DFT results

Calculations on ZrVInC (P-3m1) with PET-OMAD-S (machine-learned potential) (remark: without LO-TO splitting) yield a top zone-centre optical mode of 654 cm^-1. With DFT-r2SCAN, we obtain for Co2C (Pnnm) (+2.4% uniaxial strain along [100], other dimensions held) (remark: without LO-TO splitting) a top zone-centre optical mode of 672 cm^-1.